[r2SCAN+SOC] Ba₄Mg₄CuAg₃ (I4mm, no. 107) (remark: doubtful: it includes the strain energy of another functional's geometry): energy of mixing from BaMgCu and BaMgAg in the P4/nmm structure = 3.038 meV/atom